Computed values

r2SCAN+rVV10 run on pristine W(110), reaction [C4H11OSi]* + Hf(NMe2)4 → NMe2* + [C4H11OSi]Hf(NMe2)3* (Hf(NMe2)4 = tetrakis(dimethylamido)hafnium) at a full inhibitor layer of methoxytrimethylsilane (bound by SiMe3(OMe) → SiC4H11O* + ½ H2; 2.7 per nm²), 1.48 nm² cell (remark: an unconfirmed saddle) finished: Bader charge on the reacting W atom in the transition state = 0.03 e, Bader charge on the reacting O atom in the transition state = -1.41 e, Bader charge on the reacting Hf atom in the transition state = 2.42 e, Bader charge on the reacting N atom in the transition state = -1.16 e